First-principles data

mBEEF gives a two-dimensional (2D) nanosheet of monoclinic AsP (C2/m) (5 monolayers) a DOS within ~0.2 eV of E_F of 0.089 states/eV per atom.